Calculated properties

a-SiO2 slab with 4.1 surface OH per nm², reaction O-H* + TaCl5 → O-TaCl4* + HCl at a full inhibitor layer of (dimethylamino)trimethylsilane (bound by SiMe3(NMe2) + H* → SiC3H9* + C2H7N; 2.8 per nm²), at a gas pressure of 10 Pa, in a 1.45 nm² simulation cell by transition-state theory on ωB97M-V//r2SCAN+rVV10 (remark: not checked against measurements; one patch of a glass that a learned potential made; the slab has a lower form; with estimated vibrations) -> lg(r_net / s⁻¹) per site, competing pathways excluded, T = 250 °C -11.5, lg(r_net / s⁻¹) per site, competing pathways excluded, T = 400 °C -8.7, lg(r_net / s⁻¹) per site, competing pathways excluded, T = 550 °C -6.8
amorphous Si3N4 with surface densities of 4.3 NH2 and 4.3 NH per nm², reaction MoO2Br2 → MoO2Br2* (in which the surface's Si-N bond parts) at a full inhibitor layer of acetic acid (bound by AcOH + NH2* → C2H3O2* + NH3; 4.3 per nm²), less one molecule per cell,, at a gas pressure of 10 Pa, in a 1.16 nm² simulation cell by transition-state theory on HSE06-D3(BJ)//r2SCAN+rVV10 (remark: not checked against measurements; its edge-sharing tetrahedra may be unusually reactive; one patch of a glass that a learned potential made; the product can fall back, so it assumes a further step that takes 1 s; the slab has a lower form; with estimated vibrations) -> lg(r_net / s⁻¹) per site, competing pathways excluded, T = 250 °C -1.2, lg(r_net / s⁻¹) per site, competing pathways excluded, T = 400 °C -3.4, lg(r_net / s⁻¹) per site, competing pathways excluded, T = 550 °C -5.2
pristine W(110), reaction HfCp2Me2 → Hf(C5H5)2Me* + Me* (HfCp2Me2 = bis(cyclopentadienyl)dimethylhafnium) at a full inhibitor layer of ethanol (bound by EtOH → C2H5O* + ½ H2; 6.7 per nm²), at a gas pressure of 10 Pa, in a 1.48 nm² simulation cell by transition-state theory on r2SCAN+rVV10 (remark: not checked against measurements; a product has no bond to the surface, and might desorb; its electronic state is in doubt; the inhibitors move aside, over an unknown barrier; with estimated vibrations) -> lg(r_net / s⁻¹) per site, competing pathways excluded, T = 150 °C -37.2, lg(r_net / s⁻¹) per site, competing pathways excluded, T = 250 °C -30.9, lg(r_net / s⁻¹) per site, competing pathways excluded, T = 350 °C -26.5
bare Ru(0001), reaction [C4H6O]H* + RuO4 → [C4H6O]ORuO2(OH)* at a full inhibitor layer of butanal (bound by butanal → C4H7O* + ½ H2; 3.8 per nm²), 1.57 nm² cell, gas at 10 Pa by transition-state theory on r2SCAN+rVV10 (remark: not checked against measurements; its electronic state is in doubt; the adsorbed precursor is ionized, so this holds only at about one per cell; with estimated vibrations) -> lg(r_net / s⁻¹) per site, competing pathways excluded, T = 150 °C 4.3, lg(r_net / s⁻¹) per site, competing pathways excluded, T = 250 °C 4.2, lg(r_net / s⁻¹) per site, competing pathways excluded, T = 350 °C 4.0
a-HfO2 slab with 6.7 surface OH per nm², reaction O-H* + HfCp(NMe2)3 → O-Hf(C5H5)(NMe2)2* + HNMe2 (HfCp(NMe2)3 = (cyclopentadienyl)tris(dimethylamido)hafnium) at a full inhibitor layer of pyrrole (bound by pyrrole + OH* → C4H4N* + H2O; 3.3 per nm²), at a gas pressure of 10 Pa, in a 1.19 nm² simulation cell by transition-state theory on rev-vdW-DF2//r2SCAN+rVV10 (remark: not checked against measurements; a surface atom is drawn up, over an unknown barrier; one patch of a glass that a learned potential made; other bonds change too; with estimated vibrations) -> lg(r_net / s⁻¹) per site, competing pathways excluded, T = 150 °C -15.4, lg(r_net / s⁻¹) per site, competing pathways excluded, T = 250 °C -13.8, lg(r_net / s⁻¹) per site, competing pathways excluded, T = 350 °C -12.8
a-Al2O3 slab with 7.2 surface OH per nm², reaction O-H* + MoO2Cl2 → O-MoO2Cl* + HCl at a full inhibitor layer of hexanethiol (bound by HexSH + OH* → C6H13S* + H2O; 4.5 per nm²), at a gas pressure of 10 Pa, in a 1.11 nm² simulation cell by transition-state theory on ωB97M-V//r2SCAN+rVV10 (remark: not checked against measurements; one patch of a glass that a learned potential made; the slab has a lower form; with estimated vibrations) -> lg(r_net / s⁻¹) per site, competing pathways excluded, T = 250 °C -11.4, lg(r_net / s⁻¹) per site, competing pathways excluded, T = 400 °C -8.9, lg(r_net / s⁻¹) per site, competing pathways excluded, T = 550 °C -7.3
bare Mo(110), reaction MoO2Cl2 → MoO2Cl* + Cl* at a full inhibitor layer of butanal (bound by butanal → C4H7O* + ½ H2; 5.9 per nm²), 1.54 nm² cell, gas at 10 Pa by transition-state theory on r2SCAN+rVV10 (remark: not checked against measurements; from a constrained structure, not a true saddle; the adsorbed precursor is ionized, so this holds only at about one per cell; the inhibitors move aside, over an unknown barrier; the product can fall back, so it assumes a further step that takes 1 s; with estimated vibrations) -> lg(r_net / s⁻¹) per site, competing pathways excluded, T = 250 °C -19.7, lg(r_net / s⁻¹) per site, competing pathways excluded, T = 400 °C -18.5, lg(r_net / s⁻¹) per site, competing pathways excluded, T = 550 °C -17.7
pristine (100) surface of TiN, reaction [C4H10N]* + MoCl5 → Cl* + [C4H10N]MoCl4 at a full inhibitor layer of butylamine (bound by BuNH2 → C4H10N* + ½ H2; 5.6 per nm²), at a gas pressure of 10 Pa, in a 1.78 nm² simulation cell by transition-state theory on r2SCAN+rVV10 (remark: not checked against measurements; from a constrained structure, not a true saddle; in the adsorbed product the ligand only bridges to the surface; the adsorbed precursor is ionized, so this holds only at about one per cell; the separated products may be too high; the top may be a constrained point on the way into the layer; with estimated vibrations) -> lg(r_net / s⁻¹) per site, competing pathways excluded, T = 250 °C 4.1, lg(r_net / s⁻¹) per site, competing pathways excluded, T = 400 °C 4.1, lg(r_net / s⁻¹) per site, competing pathways excluded, T = 550 °C 4.0